CoNi$_3$Si$_4$ (R3) | PBE | lattice constant a: 6.361 Å | lattice constant c: 7.728 Å | density: 6.390 g/cm³ | mean distance to the nearest neighbour: 2.353 Å | shortest distance from Co to its first shell of neighbours: 2.320 Å | longest distance from Co to its first shell of neighbours: 2.420 Å
Ba$_4$O$_{10}$Ti$_3$ (Cmce), under uniaxial strain of +2.4% in the [010] direction | PBEsol | lattice constant a: 5.630 Å | lattice constant b: 5.771 Å | lattice constant c: 28.84 Å | density: 6.046 g/cm³ | mean distance to the nearest neighbour: 2.123 Å | shortest distance from Ba to its first shell of neighbours: 2.705 Å
GeHfSi$_7$Ti$_7$ (Pm), pressure: 3 GPa | r2SCAN | lattice constant a: 6.538 Å | lattice constant b: 3.642 Å | lattice constant c: 10.02 Å | density: 5.447 g/cm³ | mean distance to the nearest neighbour: 2.483 Å | shortest distance from Hf to its first shell of neighbours: 2.622 Å
trigonal ZrMo2ReS8 (P3m1), (0001) biaxial strain, ε = -1.2% | PBE+D3(BJ) | lattice constant a: 3.223 Å | lattice constant c: 23.83 Å | density: 5.623 g/cm³ | mean distance to the nearest neighbour: 2.428 Å | shortest distance from Mo to its first shell of neighbours: 2.415 Å | longest distance from Mo to its first shell of neighbours: 2.418 Å
AsB$_2$Ga$_2$N$_3$ (Pmm2), pressure: 3 GPa | rVV10 | lattice constant a: 3.087 Å | lattice constant b: 6.516 Å | lattice constant c: 5.408 Å | density: 4.244 g/cm³ | mean distance to the nearest neighbour: 1.720 Å | shortest distance from B to its first shell of neighbours: 1.480 Å
Co3NiGe4 (R3), -1.6% biaxial strain in the (0001) plane | PBEsol | lattice constant a: 6.374 Å | lattice constant c: 8.071 Å | density: 9.226 g/cm³ | mean distance to the nearest neighbour: 2.355 Å | shortest distance from Co to its first shell of neighbours: 2.347 Å | longest distance from Co to its first shell of neighbours: 2.845 Å
GeSeSnTe (Pmn2$_1$), under uniaxial strain of -0.75% in the [100] direction | rev-vdW-DF2 | lattice constant a: 4.123 Å | lattice constant b: 11.42 Å | lattice constant c: 4.741 Å | density: 5.920 g/cm³ | mean distance to the nearest neighbour: 2.774 Å | shortest distance from Sn to its first shell of neighbours: 2.958 Å
AlHf$_2$NbO$_8$ (I-4) | r2SCAN | lattice constant a: 4.930 Å | lattice constant c: 10.39 Å | density: 7.955 g/cm³ | mean distance to the nearest neighbour: 1.889 Å
Hf2ZrSe4Te2 (C2/m) | PBE+D3(BJ) | lattice constant a: 14.31 Å | lattice constant b: 3.769 Å | lattice constant c: 9.003 Å | density: 7.253 g/cm³ | mean distance to the nearest neighbour: 2.710 Å | β of the conventional cell: 106.1 °
BiPb (C2/m) | PBE | lattice constant a: 15.93 Å | lattice constant b: 4.747 Å | lattice constant c: 7.431 Å | density: 9.873 g/cm³ | mean distance to the nearest neighbour: 3.195 Å | β of the conventional cell: 94.72 °
BiO$_6$RuSc$_2$ (R3), pressure: 5 GPa | PBEsol | lattice constant a: 5.392 Å | lattice constant c: 14.30 Å | density: 6.862 g/cm³ | mean distance to the nearest neighbour: 2.051 Å | mean distance from the Sc site to its 6 nearest neighbours: 2.105 Å
Al$_2$AsGa$_2$P$_3$ (Fmm2), under uniaxial strain of +1% in the [010] direction | PBE | lattice constant a: 7.870 Å | lattice constant b: 7.950 Å | lattice constant c: 11.07 Å | density: 3.466 g/cm³ | mean distance to the nearest neighbour: 2.399 Å | shortest distance from Ga to its first shell of neighbours: 2.389 Å